Computed values

HSE06 hybrid DFT gives monoclinic Al3PSb2 [Pm] a calculated max. energy gap near EF of 1.294 eV and a calculated energy gap between occupied and unoccupied states of 1.294 eV.
r2SCAN meta-GGA predicts that neutral V_{Cu} (9-fold site) in orthorhombic YCu2Zn [Pnma] (32 atoms/cell) has a density of states within about 0.4 eV of the Fermi energy of 0.509 states/eV per atom.
HSE06 hybrid DFT gives the (100) surface of RbK2NbO4 [I-42m] (8.9 Å film) a calculated minimum direct energy gap of 3.799 eV.
B3LYP predicts that N_{O} (5-fold site) in cubic Ca6TiO8 [Fm-3m] (doped with 6.25% nitrogen) (remark: doubtful: the run may have ended in a false, metastable or unconverged electronic or spin state) has a calculated max. energy gap near EF of 3.174 eV, a calculated energy gap between occupied and unoccupied states of 0.000 eV and a maximum atom-resolved spin moment of 0.594 μB.
r2SCAN meta-GGA gives Sn_{Sb} in double perovskite Ba2YSbO6 (1 out of 4) a unit cell dimension a of 8.463 Å, a doped-site bond distance d_avg, averaged over the 6 nearest neighbours of 2.052 Å and a change in cell volume per atom of 1.051 %.
r2SCAN meta-GGA gives the (001) surface plane of tetragonal La4Y4Sc [I4/mmm] (10.1-Å-thick slab) a density of states within about 0.2 eV of the Fermi energy of 1.716 states/eV per atom.
r2SCAN meta-GGA gives the (001) surface plane of LiVSi2O6 pyroxene (4.9-Å-thick slab) an E_surf of 1.58 J/m².
PET-OMat-S+D3(BJ) (machine-learned potential) gives Hf_{Sc} in CsCl-type ScCo (1 out of 16) a substitution energy of -0.27 eV.
HSE06 hybrid DFT predicts that monoclinic Sr2PdNiAs4 [Pm] has a density of states within about 0.4 eV of the Fermi energy of 0.282 states/eV per atom.
HSE06 hybrid DFT predicts that the (100) surface plane of monoclinic Mg2C3 (magnesium sesquicarbide) [C2/m] (14.0-Å-thick slab) has an ionisation energy of 4.38 eV.
HSE03 predicts that the (10-10) surface plane of hexagonal Ta2Fe3Co [P6_3/mmc] (8.1-Å-thick slab) has a density of states within about 0.2 eV of the Fermi energy of 0.603 states/eV per atom, an electron spin polarization in an energy window around EF of -13.10 % and a maximum atom-resolved spin moment of 3.329 μB.
r2SCAN meta-GGA predicts that ScNiSn [F-43m] has a density of states within about 0.2 eV of the Fermi energy of 0.981 states/eV per atom and an average electron speed at the Fermi level of 3.134 10⁵ m/s.
DFT-LDA predicts that neutral V_{Zr} in trigonal ZrMoS2Te2 [P3m1] (24 atoms per supercell, pure elements as reference) (remark: doubtful: it includes the strain energy of another functional's geometry) has a formation energy E_f of 4.11 eV.
HISS predicts that the (11-20) surface plane of rhombohedral SrNi2Ge [R-3m] (6.1-Å-thick slab) (remark: doubtful: it includes the strain energy of another functional's geometry) has an E_surf of 1.20 J/m².
SG4 gives Au_{Pt} (site 2 of 3) in orthorhombic Y2Pt4NiGa3 [C222] (1 out of 12) a density of states within about 0.4 eV of the Fermi energy of 0.570 states/eV per atom.
DFT-LDA gives a neutral Np-on-Al antisite in NpAl2 [Fd-3m] (24-atom cell, Np-rich) (remark: doubtful) a formation energy E_f of 0.57 eV.